Simulation summary

TaCr3CN3 in P3m1, no. 156; PET-MAD-S 1.6 (machine-learned potential); average volume per atom: 8.9 Å³ per atom
BP in Fmm2, no. 42; rev-vdW-DF2; density: 2.118 g/cm^3; mean NN distance: 1.852 Å; unit-cell parameter a: 3.214 Å; cell length c: 5.552 Å; ⟨d_NN⟩ (P site, 3-fold coordination): 1.853 Å; vs experiment: BP (sphalerite, F-43m): density 2.97 g/cm³ (theoretical (X-ray) density)
SnO in Pmn21, no. 31; MACE-MPA-0 (machine-learned potential) (remark: doubtful: it includes the strain energy of another functional's geometry); relative energy vs. the Cmce polymorph: -43.41 meV per atom
Nb2TaP3 in P-6m2, no. 187; PET-OMat-S (machine-learned potential); lowest zone-center optical phonon frequency (negative if imaginary): 137.2 cm⁻¹
MnLiO2 in P-1, no. 2, -3% biaxial strain in the (001) plane; DFT (PBE); unit-cell parameter a: 2.715 Å; b-axis length: 3.011 Å; cell length c: 5.133 Å; density: 4.313 g/cm^3; mean NN distance: 1.942 Å; shortest Li–X distance (X in the first shell): 2.060 Å; vs experiment: unstrained MnLiO2 (orthorhombic, Pmmn): density 4.2 g/cm³
NaI in Fm-3m, no. 225, +1% biaxial strain in the (111) plane; DFT (PBEsol); computed direct band gap: 3.519 eV; vs experiment: unstrained NaI (Fm-3m): band gap 5.9 eV
InP, +2% biaxial strain in the (001) plane; PBE+D3(BJ); strain energy per atom: 5.224 meV per atom; avg. in-plane stress (+ = tension): 1.623 GPa
ordered Sc0.5Al0.5N in P4/mmm, no. 123, +4.5% shear strain between [100] and [001]; r2SCAN meta-GGA; reciprocal of the direction-averaged inverse hole effective mass: 0.358 m₀; strain energy per atom: 13.81 meV per atom; τ: 9.825 GPa